Calculated properties

Task: estimate the rVV10 result for Zr2PtS2Se4 (space group P3m1).
Answer: softest optical mode frequency at q = 0 (negative if unstable) 24.13 cm⁻¹

Task: estimate the r2SCAN+D4 result for ordered Rb2Se0.5Te0.5 (space group R-3m).
Answer: static dielectric constant ε_0 5.7